A nitrogen interstitial defect (N_i) in zinc blende boron phosphide (F-43m, #216) (charge state -1, free-carrier scattering neglected, defect concentration 1 × 10²⁰ cm⁻³, T = 300 K, RTA) was studied in HSE06 (partly with r2SCAN force constants) + T-matrix and Boltzmann transport (remark: the same calculation in r2SCAN missed its lab check on dopants that give free carriers; may not be converged in the phonon mesh; from a small supercell, whose images affect the defect strongly; rough, as an atom is too loosely held to be harmonic), where its phonon frequency (below which 50% of the heat is carried) equals 4.1 THz and its phonon mean free path (below which 50% of the heat is carried) equals 760 nm.
Within DD-RSH-CAM, interstitial C in Ga7AlAs8 (F-43m) (an ordered alloy) is found to have a distance from the C atom to its nearest neighbour, As (charge +1) of 1.79 Å, a distance from the C atom to its nearest neighbour, As (charge 0) of 1.84 Å, a distance from the C atom to its nearest neighbour, As (charge -1) of 1.90 Å and a distance from the C atom to its nearest neighbour, Ga (charge -2) of 1.96 Å.
Within DD-PBE0 on HSE06 geometries, a lead-for-gallium substitution (PbGa) in wurtzite gallium nitride (P6_3mc, #186) (charge 0, spin 1/2, about C3v symmetry, nucleus: Ga with 4 N at 1.93 to 1.96 Å, 5.26 Å from the atom with the most spin, mean of 3 alike) (remark: the isotropic part lacks core polarization) is found to have an isotropic ⁶⁹Ga hyperfine coupling a of -14.4 MHz and an axial ⁶⁹Ga hyperfine coupling b (A∥ = a + 2b) of 1.85 MHz.
A carbon interstitial defect (C_i) in diamond-cubic germanium (Fd-3m, #227) (at the measured lattice, charge +1, spin 1/2, about C2v symmetry, nucleus: Ge with 1 C at 1.95 Å and 3 Ge at 2.43 to 2.55 Å, 1.95 Å from the atom with the most spin, mean of 2 alike) was studied in PBEsol on HSE06 geometries, where its net spin on the atom (in its Voronoi cell) equals 0.007 electrons.
a single O atom inserted into amorphous Ti60Ni40 (one supercell, lowest-energy site, neighbors Ti 2.05, Ti 2.07, Ti 2.08, Ti 2.08, Ti 2.20, Ti 2.22 Å, no zero-point energy) was studied in RPBE on rescaled r2SCAN geometries (remark: not checked against measurements; a learned potential made the glass), where its solution energy at the most stable site (per atom, from triplet O2 gas) equals -4.91 eV.
Within RPBE on r2SCAN geometries, a single interstitial Au atom in a-Zr41Si11N48 (optimized from starting points in the largest free-volume pockets, avg. over sites) (remark: not checked against measurements; a learned potential made the glass) is found to have a solution energy (against bulk Au) of 0.53 eV.
BeTe (F-43m) (in shear on (111) along [-1-12], other stresses relaxed) was studied in PBEsol (remark: not checked against measurements), where its engineering shear strain at the peak stress equals 32.4 %.
Within r2SCAN, an O atom (bonded to 1 In and 3 Zn; 2.54 Å from the defect) at an O vacancy holding two H (charge +2; as one H on metal and a hydroxyl; the missing O was bonded to 2 In and 2 Zn; nearest metals In at 2.1 Å, In at 2.1 Å, Zn at 2.2 Å, Zn at 2.5 Å and Ga at 3.4 Å) in amorphous InGaZnO4 (cooled at 3 K/ps) (remark: not checked against measurements; a learned potential made the glass; without the cell's charged background, about 0.2 eV higher per unit of positive charge; with the core hole its sign may differ) is found to have an initial-state O 1s binding-energy shift (relative to its element's mean in the defect-free film) of 0.55 eV and an initial-state O 1s binding-energy shift (relative to the same atom without the defect) of 0.89 eV.
CH3OH* → CH3O* + H* on acac-precovered Ru(0001) (2.5 acac/nm²) (1.59 nm² cell, acac: acetylacetonate) was studied in RPBE//rev-vdW-DF2 (remark: not checked against measurements), where its reaction energy (each species adsorbed separately) equals -0.79 eV.
Within r2SCAN ΔSCF on r2SCAN+rVV10 geometries, a Si atom (in Br2Si; bonded to 2 Br, and to O and Ir of the surface) of reacted SiBr4 (split into Br2Si (on Ir and O) and 2 × Br (on Ir)) on Ir(111), with a quarter layer of O in fcc hollows (2×2) (coverage 0.98 per nm²) (remark: its lab check passed, but had no case like this; other products may be lower) is found to have a core-level Si 2p3/2 binding energy (from the Fermi level, calibrated to one measured line) of 100.57 eV.
Within r2SCAN+rVV10, a vacuum-separated HfO2 (111) slab containing 10 cation planes and constructed from the non-centrosymmetric orthorhombic structure (space group Pca2_1) (c-axis polarization, per 45 Å² cell: 1 extra OH⁻ on the positive side, 1 extra H⁺ on the negative side) (remark: not checked against measurements) is found to have an effective coordination number in cation layer 7 (counted from the polarization's positive face) of 6.8, an effective coordination number in cation layer 8 (counted from the polarization's positive face) of 6.8, an effective coordination number in cation layer 9 (counted from the polarization's positive face) of 6.8 and an effective coordination number in cation layer 10 (counted from the polarization's positive face) of 5.9.
Within r2SCAN+rVV10, the reaction C-C + HBr → C-Br + H-C of one molecule with one C-C bond in amorphous carbon hydrogenated to 36 at.% H (model composition C96H54) (at one 1.58 Å bond picked for a low transition state, with the attacked C bonded to 4 C, and the leaving C to 1 H and 2 C at angles of 110° and 125° to the bond, in the product) (remark: the glass is a bond-switching model) is found to have a Bader charge of the attacked C of 0.00 e, a Bader charge of the leaving C of 0.11 e, a Bader charge of the molecule's Br of -0.23 e and a Bader charge of the transferred H of 0.01 e.
A surface Ga atom (bonded to 3 O, and to Cl of the adsorbate; 0.1 Å below the adsorbate-free surface's top heavy atom; Ga-O 1.80 to 1.88 Å, Ga-adsorbate Cl 2.27 Å) beside reacted SiHCl3 (split into Cl2HSi (on Ga and O) and Cl (on Ga)) on clean β-Ga2O3(010) surface (surface coverage 0.73 nm⁻²) was studied in HSE06 ΔSCF on r2SCAN+rVV10 geometries (remark: its lab check passed, but had no case like this; the surface is metastable, as it has a lower form; its calibration, in a metal, may not carry over; other products may be lower), where its core-level Ga 2p3/2 binding energy (from the vacuum level of the adsorbate-free surface, calibrated to one measured line) equals 1124.19 eV.
H2 adsorbed on the Mo(321) surface with 2.4 preadsorbed Cp ligands per nm² (1.67 nm² surface supercell) was studied in rev-vdW-DF2 (remark: the layer has a lower arrangement that the search missed), where its shortest bond from adsorbate H to surface Mo equals 1.89 Å and its H-H bond length within the adsorbate equals 0.90 Å.
The band of the Hf-O stretch of O bonded to Ge and Hf (mixed with the skeletal bend at Ge bonded to four O; one mode per cell) at the reacting site after the step Ge-O-H* + Hf(NMe2)4 → Ge-O-Hf(NMe2)3* + HNMe2 (earlier: GeCl4 binds at O-H and loses Cl as HCl, then H2O replaces the grafted group's Cl with OH, releasing HCl (three times)) on α-cristobalite SiO2(101) slab bearing 4.9 single silanols (≡Si-OH) per square nanometer of surface (1.6 nm² supercell) was studied in r2SCAN+rVV10 (remark: not checked against measurements; the product may have lower forms; less sure, as it couples to atoms that were held), where its infrared intensity (per cell, field normal to the surface) equals 18 km/mol.
Within DD-PBE0 on HSE06 geometries, a defect pair of a fluorine-for-oxygen substitution and a lanthanum-for-zirconium substitution (FO–LaZr) in zirconium silicate (ZrSiO4) (I4_1/amd, #141) (charge -1, spin 1/2, about Cs symmetry, nucleus: Si with 4 O at 1.61 to 1.63 Å, 3.66 Å from the atom with the most spin, mean of 2 alike) (remark: this charge is never the stable one; the isotropic part lacks core polarization) is found to have an isotropic ²⁹Si hyperfine coupling a of -0.49 MHz and an axial ²⁹Si hyperfine coupling b (A∥ = a + 2b) of -0.58 MHz.